Calculated properties

According to optB88-vdW//rev-vdW-DF2, 1,3-cyclohexadiene adsorbed on Ru(0001) precovered with 2.9 CH2CHCH2 per nm² (1.02 nm² cell, chd: 1,3-cyclohexadiene) (remark: the same calculation in rev-vdW-DF2 missed its lab check on clean surfaces) has an adsorption energy (negative if bound) of -1.57 eV and a change in adsorption energy from the clean surface (positive if weaker) of 0.72 eV.